Compound; Symmetry; Case; Functional; Result
rhombohedral NbSi7C3Ge5; R3m, No. 160; -; PET-MAD-S 1.6 (machine-learned potential); "elastic constant C44 42.38 GPa; Poisson's ratio (Hill average) 0.295; longitudinal speed of sound in a polycrystal 6.509 km/s; transverse speed of sound in a polycrystal 3.511 km/s; elastic Debye temperature 451.3 K"
monoclinic Zn3HgSe4; Cm, No. 8; -; HSE06; volume 24.7 Å³/atom
monoclinic PbLaAlS4; P2_1/m, No. 11; using the BaLaAlS4 cell parameters; r2SCAN; hole mass (harmonic mean over directions) 0.975 m_e
cubic LiSrHfNbO6; F-43m, No. 216; -; r2SCAN; electron effective mass 0.52 m_e